Computed values

We ran r²SCAN on a defect pair of a phosphorus-on-silicon substitution and an aluminum-on-silicon substitution (P_Si–Al_Si) in orthorhombic Si2N2O in Cmc21 (charge 0, C1 symmetry) and found that its P–O bond length at the defect is 1.518 Å and its net μ_spin is 0 μ_B.